First-principles data

When neutral interstitial O in PdAu (#166) (32-atom supercell under +1% (0001) biaxial strain ({111} of the parent cubic lattice)) is calculated with GGA-PBEsol, the maximum host-atom displacement is 0.279 Å.

When neutral interstitial H in Al3SbAs2 (#156) (24-atom supercell) is calculated with GGA-PBEsol, the maximum host-atom displacement is 0.300 Å.